Calculated properties

| crystal | symmetry | method | V/N [A^3/atom] |
|---|---|---|---|
| LaPd2SbSn | P4/nmm | r2SCAN | 23 |